Relaxed structures from a DFT study of an N vacancy near the interface of Si2N2O on Si(001)

They can include metastable forms and reference structures, such as a clean host or a free molecule. Learned potentials proposed many of the starting structures, and made any amorphous part.

A periodic cell (H8N49O25Si161, charge -1), relaxed in HSE06:
243
Lattice="11.5491 0 0 0 11.5491 0 -0.0578 0.2343 28.0609" pbc="T T T"
O 7.308 7.515 0.063
N 11.33 0.186 0.157
N 3.501 3.268 0.387
Si 6.548 11.49 0.716
Si 9.505 3.917 0.753
Si 5.859 7.643 0.847
Si 1.371 0.274 0.904
Si 1.328 7.706 0.93
Si 9.708 0.083 0.978
Si 5.088 3.671 0.956
Si 10.453 7.789 1.022
Si 2.08 3.978 1.152
Si 1.888 9.758 2.046
Si 5.837 1.806 2.147
Si 9.617 5.861 2.119
Si 5.96 9.636 2.113
Si 5.574 5.713 2.181
Si 9.55 2.048 2.252
Si 9.76 9.671 2.265
Si 1.674 2.042 2.416
Si 1.914 5.937 2.385
Si 3.896 9.745 3.382
Si 3.815 1.905 3.491
Si 7.633 5.813 3.456
Si 7.656 1.992 3.607
Si 11.473 5.757 3.623
Si 7.79 9.611 3.576
Si 0.096 9.726 3.628
Si 3.828 5.925 3.697
Si 11.371 2.026 3.756
Si 3.848 3.874 4.867
Si 7.692 3.941 4.906
Si 7.695 7.701 4.92
Si -0.003 7.752 4.931
Si 3.875 7.893 4.921
Si 3.842 11.585 4.886
Si 7.718 11.577 4.911
Si 11.528 0.06 5.019
Si 11.49 3.93 5.065
Si 5.777 0.059 6.248
Si 5.761 3.934 6.245
Si 1.946 0.07 6.294
Si 1.95 3.894 6.273
Si 9.618 7.745 6.305
Si 1.94 7.787 6.28
Si 5.784 7.803 6.3
Si 9.594 11.59 6.337
Si 9.559 3.937 6.352
Si 1.954 1.995 7.648
Si 5.793 2.007 7.599
Si 1.967 5.827 7.613
Si 5.762 5.841 7.629
Si 9.603 1.99 7.669
Si 9.614 5.844 7.701
Si 1.926 9.706 7.656
Si 5.788 9.728 7.658
Si 9.598 9.675 7.686
Si 0.013 2.002 8.986
Si 3.887 2.024 8.979
Si 7.681 2.007 9.016
Si 0.044 5.811 8.986
Si 3.857 5.825 9.007
Si 7.671 5.84 9.027
Si 0.007 9.709 9.012
Si 3.861 9.727 9.015
Si 7.681 9.726 9.052
Si 0.051 7.749 10.307
Si 3.864 7.766 10.319
Si 0.023 0.106 10.365
Si 3.885 0.138 10.359
Si 7.692 0.12 10.409
Si 0.037 3.898 10.384
Si 3.87 3.907 10.393
Si 7.699 3.909 10.41
Si 7.659 7.773 10.355
Si 9.65 7.753 11.593
Si 9.651 0.128 11.724
Si 1.966 0.175 11.711
Si 1.965 7.796 11.681
Si 5.741 7.756 11.719
Si 5.768 0.13 11.779
Si 1.953 3.894 11.777
Si 5.775 3.896 11.787
Si 9.659 3.897 11.751
Si 9.665 9.666 12.918
Si 1.97 5.875 13.043
Si 9.644 5.888 13.002
Si 5.697 9.697 13.024
Si 2.01 9.772 12.962
Si 5.774 5.836 13.107
Si 1.966 2.011 13.238
Si 5.768 2.023 13.244
Si 9.698 1.999 13.19
Si 7.707 9.584 14.18
Si 0.063 9.835 14.209
Si 0.02 5.985 14.33
Si 7.753 5.839 14.39
Si 7.765 1.98 14.549
Si 3.847 5.842 14.472
Si 3.82 9.831 14.455
Si 0.046 2.045 14.658
Si 3.86 2.005 14.712
Si 0.157 7.989 15.572
Si 7.731 11.389 15.6
Si 3.822 7.835 15.693
Si 7.718 7.78 15.69
Si 7.897 4.005 15.85
Si 0.044 4.197 15.806
Si 0.032 11.491 15.864
Si 3.801 4.069 16.076
Si 3.835 11.625 16.204
Si 9.765 8.173 16.779
Si 5.936 10.643 16.9
Si 5.735 8.156 16.973
Si 9.548 11.127 17.04
Si 5.95 4.021 17.134
Si 1.948 7.892 17.119
Si 9.795 4.442 17.297
Si 1.774 4.649 17.348
Si 1.797 11.146 17.429
N 9.519 9.573 17.876
O 9.239 0.879 18.012
Si 4.24 1.911 17.994
N 5.882 2.461 18.033
N 1.73 6.318 18.025
N 1.994 9.432 18.067
H 10.003 3.314 18.221
Si 9.893 6.619 18.423
O 5.408 7.336 18.398
O 1.341 3.527 18.463
N 1.438 0.668 18.635
N 6.382 4.833 18.657
N 8.399 7.257 19.015
Si 6.801 10.481 19.024
Si 1.673 2.132 19.329
Si 8.566 8.973 19.263
Si 6.579 3.27 19.381
Si 8.753 1.27 19.485
N 3.441 2.369 19.454
Si 5.552 6.098 19.45
N 11.123 7.163 19.596
Si 1.175 6.565 19.678
O 5.412 9.939 19.677
Si 1.944 9.452 19.789
N 7.439 0.264 19.935
N 8.131 2.836 19.86
H 8.006 6.846 19.855
N 4.148 5.297 20.059
O 0.408 9.726 20.294
O 10.046 1.07 20.445
N 2.214 7.827 20.404
Si 4.1 3.548 20.494
O 5.658 3.126 20.729
Si 10.988 8.477 20.727
N 1.334 5.295 20.763
O 6.318 6.626 20.828
N 3.017 10.429 20.814
N 0.81 2.447 20.907
N 9.364 8.95 20.856
Si 4.719 10.048 21.1
Si 2.971 5.49 21.279
Si 10.817 2.014 21.507
Si 7.27 0.276 21.63
Si 8.349 3.175 21.56
O 9.958 3.415 21.664
Si 1.338 3.853 21.734
N 3.066 3.831 21.79
N 4.596 8.497 21.838
H 7.649 4.396 21.951
Si 2.931 8.03 22.008
N 5.692 11.214 21.972
Si 5.89 7.431 22.19
O 11.497 8.039 22.206
N 7.899 1.738 22.441
Si 8.701 9.285 22.408
Si 2.394 10.723 22.383
N 8.463 10.941 22.434
N 2.907 6.473 22.658
N 7.169 8.496 22.668
O 1.054 11.52 22.694
N 10.663 1.392 23.147
H 5.84 2.55 23.15
N 2.303 9.185 23.081
O 3.487 11.466 23.289
Si 5.033 0.304 23.392
Si 9.036 0.721 23.369
N 5.048 1.999 23.434
N 0.751 4.215 23.374
H 6.727 9.099 23.363
N 5.351 6.283 23.472
Si 0.738 1.109 23.822
Si 11.053 8.011 23.757
O 7.909 6.028 23.866
N 9.751 9.145 23.856
N 2.107 2.155 23.969
Si 3.746 5.917 24.047
N 10.467 6.451 23.966
Si 3.764 2.585 24.335
Si 11.256 5.034 24.356
N 3.427 4.284 24.489
Si 6.498 5.938 24.629
Si 1.796 3.716 24.721
Si 1.994 9.326 24.738
Si 9.157 5.894 24.845
N 0.761 8.107 24.943
N 5.56 11.339 24.922
N 8.543 11.605 24.926
N 9.832 4.312 25.032
H 1.445 10.618 24.999
Si 9.203 10.046 25.234
H 5.254 10.429 25.24
O 6.557 4.469 25.293
O 0.478 0.725 25.383
N 3.207 6.779 25.444
N 0.767 5.351 25.758
O 6.398 7.122 25.752
O 3.266 9.321 25.818
Si 1.5 6.879 25.876
N 4.088 2.017 25.982
Si 5.431 0.991 26.13
O 8.089 9.174 26.053
N 6.865 1.967 26.208
O 8.861 6.653 26.251
O 10.394 10.474 26.272
Si 8.253 0.978 26.398
N 9.781 1.743 26.403
N 1.609 3.133 26.384
Si 10.954 0.463 26.529
Si 9.744 3.432 26.484
Si 7.667 7.713 26.57
Si 6.878 3.626 26.655
Si 3.472 7.946 26.681
Si 2.925 2.359 27.177
Si 0.807 4.345 27.265
N 8.368 3.893 27.419
N 1.932 7.556 27.42
O 5.422 11.703 27.537
O 5.773 4.225 27.626
N 10.777 4.03 27.705
O 4.654 8.062 27.744
H 9.991 8.144 27.67
O 2.417 0.934 27.823
N 8.135 0.264 28.027

A periodic cell (H16N99O50Si322, charge +1), relaxed in HSE06:
487
Lattice="11.5491 11.5491 0 -11.5491 11.5491 0 -0.0578 0.2343 28.0609" pbc="T T T"
O -4.196 7.504 0.094
O 7.328 7.537 0.103
N -0.205 11.775 0.135
N 11.316 11.756 0.166
N -8.049 14.852 0.355
N 3.508 14.872 0.364
Si -2.045 3.91 0.74
Si -4.988 11.479 0.673
Si 6.533 11.507 0.7
Si -2.018 15.434 0.751
Si -5.655 7.636 0.867
Si 5.858 7.664 0.864
Si 1.364 7.766 0.902
Si -10.181 11.86 0.901
Si 1.388 11.877 0.88
Si -6.454 15.23 0.924
Si 5.1 15.245 0.945
Si 1.358 19.309 0.919
Si -1.071 7.802 1.012
Si -1.821 11.638 0.965
Si 9.692 11.641 0.987
Si -1.079 19.349 1.017
Si 2.082 4.003 1.138
Si 2.084 15.563 1.144
Si 1.897 9.806 2.04
Si -1.924 5.867 2.099
Si -5.58 9.646 2.106
Si 5.95 9.661 2.116
Si -9.659 9.797 2.054
Si -5.726 13.351 2.112
Si 5.819 13.368 2.138
Si -1.923 17.406 2.098
Si 5.576 5.715 2.169
Si 5.589 17.264 2.196
Si -2.02 2.056 2.259
Si -1.78 9.678 2.257
Si -1.998 13.586 2.262
Si -1.798 21.222 2.265
Si 1.672 2.072 2.412
Si 1.923 5.973 2.354
Si 1.678 13.626 2.409
Si 1.922 17.523 2.371
Si -7.65 9.758 3.382
Si 3.89 9.763 3.389
Si -3.914 17.362 3.442
Si -3.905 5.814 3.459
Si -7.74 13.458 3.483
Si 3.805 13.466 3.496
Si -0.068 5.773 3.601
Si -3.755 9.62 3.573
Si 7.78 9.619 3.579
Si 0.099 9.746 3.622
Si -3.913 13.536 3.59
Si 7.634 13.544 3.608
Si -0.072 17.322 3.609
Si 0.087 21.294 3.628
Si -0.186 2.039 3.748
Si 3.825 5.927 3.683
Si 3.827 17.482 3.696
Si -0.173 13.583 3.754
Si -3.874 3.942 4.91
Si -3.863 7.707 4.918
Si -0.012 7.762 4.919
Si -7.685 7.9 4.921
Si 3.862 7.894 4.915
Si -7.721 11.593 4.89
Si -3.848 11.582 4.913
Si 3.825 11.597 4.896
Si 7.698 11.583 4.919
Si -7.716 15.427 4.862
Si 3.832 15.434 4.874
Si -3.879 15.487 4.894
Si -3.872 19.249 4.914
Si -0.018 19.312 4.925
Si -0.038 0.075 5.02
Si -0.03 11.619 5.021
Si -0.069 3.945 5.051
Si -0.069 15.492 5.055
Si -5.807 15.484 6.245
Si -2.002 3.939 6.343
Si 1.931 3.892 6.27
Si -1.942 7.749 6.299
Si -5.78 7.805 6.301
Si 1.924 7.783 6.276
Si 5.764 7.801 6.3
Si -9.625 11.621 6.3
Si -5.791 11.611 6.256
Si -1.968 11.596 6.335
Si 1.927 11.622 6.307
Si 5.756 11.613 6.261
Si 9.578 11.597 6.34
Si 1.929 15.447 6.279
Si -2.008 15.487 6.335
Si 5.743 15.488 6.254
Si -1.95 19.297 6.299
Si 1.921 19.337 6.278
Si 1.936 5.823 7.614
Si 5.732 5.84 7.636
Si -5.789 13.559 7.609
Si 5.76 13.561 7.614
Si 1.934 17.381 7.62
Si 5.734 17.394 7.641
Si -1.961 5.843 7.694
Si -5.788 9.726 7.665
Si -1.971 9.677 7.684
Si 1.901 9.697 7.659
Si 5.76 9.723 7.665
Si 9.572 9.676 7.685
Si -9.629 13.546 7.655
Si -1.967 13.546 7.665
Si 1.922 13.55 7.659
Si 9.581 13.546 7.671
Si -1.966 17.39 7.69
Si 1.893 21.25 7.66
Si -0.022 2.001 9.001
Si -3.899 5.836 9.029
Si 0.008 5.798 8.986
Si 3.821 5.818 9.013
Si -7.723 9.719 9.018
Si -0.018 9.693 9.018
Si 3.83 9.717 9.022
Si -7.704 13.574 8.993
Si -3.892 13.556 9.011
Si -0.021 13.554 8.998
Si 3.847 13.576 8.997
Si 7.657 13.558 9.017
Si -3.902 17.384 9.027
Si 0.002 17.357 8.988
Si 3.821 17.371 9.016
Si -0.028 21.244 9.022
Si -3.89 9.722 9.051
Si 7.654 9.723 9.055
Si 0.007 7.724 10.317
Si 3.824 7.756 10.331
Si -0.011 19.281 10.329
Si 3.819 19.31 10.33
Si -0.028 0.095 10.369
Si -0.013 3.897 10.406
Si -3.903 7.769 10.357
Si 7.64 7.766 10.358
Si -0.015 11.644 10.362
Si -7.717 11.677 10.365
Si -3.888 11.668 10.403
Si 3.838 11.678 10.367
Si 7.657 11.67 10.41
Si -7.736 15.455 10.416
Si -3.889 15.452 10.41
Si -0.01 15.454 10.4
Si 3.816 15.458 10.419
Si 7.662 15.454 10.415
Si -1.93 7.735 11.63
Si -5.831 7.733 11.699
Si 5.718 7.728 11.705
Si 1.917 7.76 11.691
Si -9.644 11.714 11.719
Si -1.933 11.657 11.722
Si 1.915 11.715 11.721
Si 9.603 11.658 11.738
Si -1.952 19.291 11.651
Si 1.907 19.317 11.688
Si -1.944 3.891 11.775
Si 1.89 3.899 11.815
Si -5.822 11.679 11.764
Si 5.727 11.682 11.776
Si -5.817 15.432 11.784
Si -1.942 15.448 11.764
Si 5.735 15.435 11.791
Si 1.891 15.452 11.812
Si -1.917 9.66 12.944
Si -9.656 9.747 12.953
Si -5.856 9.681 12.979
Si 1.908 9.742 12.951
Si 5.69 9.677 12.985
Si -1.952 21.217 12.974
Si -1.966 5.87 13.052
Si 1.922 5.873 13.113
Si -5.803 17.366 13.107
Si -1.985 17.416 13.065
Si 1.91 17.431 13.104
Si 5.746 17.375 13.104
Si -1.89 13.532 13.171
Si 9.637 13.527 13.199
Si -5.832 13.561 13.243
Si -9.671 13.543 13.258
Si 1.889 13.549 13.257
Si 5.722 13.566 13.257
Si -3.88 9.551 14.191
Si 7.633 9.561 14.242
Si -7.781 9.7 14.326
Si 3.775 9.685 14.336
Si 0.007 9.835 14.28
Si -0.014 21.381 14.284
Si -3.867 5.801 14.448
Si -0.051 5.997 14.39
Si -0.063 17.544 14.386
Si 3.856 5.793 14.5
Si -3.817 13.494 14.51
Si -3.886 17.334 14.474
Si 3.842 17.365 14.484
Si 7.713 13.491 14.562
Si -0.042 2.04 14.695
Si -7.765 13.526 14.69
Si 3.791 13.543 14.7
Si -0.03 13.59 14.686
Si -3.889 11.376 15.574
Si -3.946 7.766 15.722
Si 3.786 7.79 15.721
Si -0.012 8.007 15.664
Si 7.587 11.367 15.664
Si 3.778 19.358 15.707
Si -0.026 19.55 15.666
Si 0.006 4.194 15.849
Si 7.58 7.755 15.753
Si -0.001 15.739 15.841
Si -3.727 3.933 15.891
Si -7.759 11.439 15.895
Si 3.779 11.439 15.889
Si -0.1 11.501 15.949
Si -3.738 15.437 15.893
Si -0.132 23.043 15.952
Si 3.809 3.986 16.064
Si 3.794 15.575 16.055
Si -1.989 8.245 16.89
Si -5.703 10.694 16.871
Si -2.002 19.767 16.912
Si -5.894 8.203 17.043
Si 5.762 10.676 16.991
Si 1.87 7.865 17.073
Si 5.634 8.156 17.106
Si -2.179 11.144 17.143
Si 1.858 19.411 17.069
Si -9.725 11.093 17.248
Si 9.333 11.112 17.177
Si -5.66 15.182 17.209
Si 5.881 15.309 17.187
Si -1.806 4.454 17.317
Si 1.816 4.631 17.314
Si 1.85 11.118 17.261
Si -1.82 15.967 17.305
Si 1.797 16.187 17.315
N 1.727 6.294 18.016
N 1.978 9.447 17.971
N -2.418 9.617 18.03
O 9.215 12.536 18.019
O -2.278 12.573 17.988
N 1.697 17.85 18.014
N 1.915 20.986 17.971
N 9.089 9.58 18.069
N 6.06 13.839 18.201
H -1.508 3.373 18.278
N -5.47 13.719 18.253
H -1.497 14.908 18.281
O -6.221 7.33 18.434
O 1.516 3.489 18.478
Si -1.733 6.631 18.457
O 5.334 7.245 18.489
O 1.491 15.057 18.483
Si -1.768 18.122 18.456
N -9.608 12.188 18.599
N 2.034 12.251 18.581
N -5.268 16.201 18.608
N 6.291 16.315 18.596
Si -5.383 12.026 18.714
Si 5.895 12.178 18.746
N -3.231 7.191 19.11
N -3.269 18.689 19.119
Si 1.724 2.185 19.405
Si 5.487 5.912 19.419
Si 1.75 13.772 19.434
Si 5.5 17.587 19.419
Si 8.342 8.827 19.488
Si -3.193 8.889 19.467
Si 3.552 12.038 19.548
Si -2.703 13.017 19.475
Si 8.728 13.015 19.468
Si -4.926 14.78 19.503
Si 6.618 14.881 19.464
N -0.442 7.151 19.584
N -6.677 11.198 19.591
N -0.508 18.589 19.628
Si 1.166 6.57 19.66
Si 1.875 9.475 19.684
Si -8.222 11.873 19.7
Si 1.137 18.097 19.663
Si 1.686 20.994 19.674
H -3.601 6.709 19.922
O -4.682 9.403 19.945
N -4.049 12.035 19.871
N 7.303 12.102 19.867
N 8.208 14.596 19.941
H -3.622 18.192 19.928
N 4.094 5.107 20.031
N -8.191 13.575 19.973
N 3.379 13.696 19.987
N -3.32 14.57 19.967
N 4.105 16.756 20.011
O 0.111 21.197 20.034
O 6.869 9.369 20.052
O 0.325 9.724 20.147
N 2.234 7.883 20.328
N 2.126 19.451 20.336
O -1.417 12.735 20.416
O 9.994 12.695 20.444
N 2.897 10.658 20.511
N -9 10.61 20.604
Si -0.59 8.479 20.697
Si -6.007 10.012 20.741
Si -7.451 14.928 20.678
Si 4.125 15.051 20.661
Si -0.644 19.928 20.712
N 1.319 5.318 20.781
O -5.254 6.492 20.819
O -5.857 14.644 20.843
O 5.713 14.735 20.821
N 1.339 16.877 20.79
N 0.752 2.472 20.895
N -2.212 8.885 20.897
N 0.815 14.059 20.934
O -5.233 17.847 20.853
N -2.261 20.335 20.944
Si 2.968 5.434 21.264
Si 2.987 17.069 21.257
N -6.793 8.595 21.431
Si 6.009 9.52 21.435
Si -0.759 2.038 21.549
N 4.792 8.357 21.637
Si -4.051 11.89 21.588
Si 7.398 11.934 21.56
Si -0.697 13.62 21.571
Si -3.115 14.804 21.68
Si 8.394 14.826 21.658
O -1.542 3.469 21.773
Si 1.29 3.878 21.767
O -1.506 15.039 21.78
Si 1.35 15.465 21.792
Si 3.102 19.696 21.805
N 3.007 3.835 21.873
Si 3.085 8.05 21.85
N 3.068 15.478 21.89
N -5.518 11.139 21.982
N 5.924 11.131 21.97
H -3.869 4.456 22.121
Si -5.612 7.458 22.102
Si 5.875 7.122 22.176
O 0.006 8.131 22.168
Si 2.521 10.805 22.182
H -3.846 15.974 22.151
O -0.008 19.728 22.196
Si -9.122 10.775 22.276
N -2.834 10.986 22.333
N 8.602 10.988 22.313
Si -2.812 9.305 22.444
Si 8.783 9.333 22.453
N -3.504 13.317 22.487
N 7.975 13.329 22.472
N 3.061 18.161 22.534
N 3.049 6.511 22.572
N 7.08 8.565 22.595
N -4.318 8.456 22.709
O 1.152 11.496 22.663
O -7.938 11.724 22.735
O -10.491 11.407 22.802
N 2.568 9.266 22.896
O 3.599 11.677 22.947
N -8.945 9.261 22.988
N -0.842 1.378 23.167
Si -6.412 11.861 23.22
N -0.777 12.947 23.177
Si 5.129 11.878 23.301
N 0.77 4.218 23.429
Si -2.396 12.264 23.396
Si 9.084 12.277 23.386
N -6.402 13.571 23.393
N 5.172 13.584 23.379
H 6.049 14.084 23.423
N 0.795 15.829 23.439
N 5.39 6.189 23.535
N -6.157 6.403 23.467
H 6.766 8.808 23.539
H -5.532 14.079 23.466
H -4.642 8.743 23.632
Si -0.437 8.042 23.72
Si 0.846 12.62 23.815
Si -0.431 19.625 23.754
Si 0.767 1.046 23.863
O -3.6 6.048 23.876
N -1.772 9.132 23.88
N 2.199 13.704 23.934
O -3.623 17.715 23.898
N -1.814 20.693 23.894
Si 3.743 5.884 24.047
N -1.022 6.483 23.955
N -9.394 13.628 23.962
Si 3.781 17.539 23.996
N -1.027 18.068 23.971
Si -7.719 14.089 24.314
Si 3.866 14.168 24.291
Si -0.24 5.082 24.428
N 3.495 15.878 24.445
Si -0.24 16.659 24.438
N 3.452 4.246 24.465
Si -5.02 5.981 24.623
Si 2.177 9.346 24.564
Si 2.212 20.913 24.644
Si 1.844 3.625 24.674
Si 1.885 15.243 24.668
Si -5.001 17.451 24.702
Si -2.344 5.93 24.842
N 0.912 8.168 24.794
N -6.125 11.337 24.811
H -9.743 10.712 24.917
H 1.71 10.667 24.855
N 5.484 11.348 24.871
N -2.998 11.563 24.895
N 8.51 11.586 24.892
Si -2.347 17.513 24.852
N 0.883 19.782 24.854
N -1.68 4.344 25.036
N -1.693 15.926 25.038
H -6.287 10.385 25.106
H 5.139 10.449 25.187
Si -2.306 10.032 25.254
Si 9.173 10.051 25.271
O -4.872 15.965 25.273
O 6.546 16.042 25.26
N 3.229 6.751 25.438
O -11.046 12.205 25.414
O 0.576 12.241 25.38
N 3.209 18.353 25.412
O 3.444 9.28 25.651
O -5.104 7.142 25.767
O 6.395 7.075 25.816
O -8.099 9.308 25.756
N 0.699 5.496 25.859
Si 1.523 6.962 25.867
N 0.681 17.083 25.873
Si 1.516 18.54 25.881
O 8.029 9.167 26.026
N -7.441 13.569 25.974
N 4.12 13.624 25.954
O -3.426 9.181 26.081
Si -6.128 12.489 26.078
Si 5.425 12.548 26.099
N -4.68 13.464 26.162
N 6.865 13.523 26.151
N 1.605 3.189 26.343
O -2.639 6.672 26.255
O -1.103 10.485 26.255
N -1.737 13.287 26.301
N 9.785 13.285 26.335
N 1.635 14.79 26.331
O -2.668 18.232 26.273
O -1.195 22.027 26.3
Si -3.268 12.509 26.366
Si 8.249 12.539 26.38
Si -1.789 3.431 26.468
Si -0.544 12.026 26.502
Si 10.95 12.01 26.547
Si -1.779 14.978 26.462
Si -3.837 7.716 26.603
Si 3.537 7.967 26.633
Si 6.882 15.187 26.622
Si -3.882 19.26 26.614
Si -4.639 15.111 26.656
Si 3.544 19.503 26.664
Si 2.942 13.985 27.142
Si -8.622 13.945 27.153
Si 0.801 4.393 27.259
Si 0.81 15.969 27.259
N -3.174 3.882 27.388
N 1.976 7.696 27.37
N -3.158 15.384 27.418
N 1.982 19.223 27.399
O -6.086 11.626 27.465
O 5.426 11.707 27.498
O -5.766 15.742 27.578
O 5.791 15.777 27.611
N -0.76 3.984 27.708
O -6.842 8.017 27.744
O 4.693 8.09 27.719
H -1.537 8.174 27.662
N -0.747 15.535 27.699
H -1.549 19.726 27.668
O -9.157 12.53 27.797
O 2.409 12.564 27.779
N -3.385 11.825 28.001
N 8.128 11.838 28.008
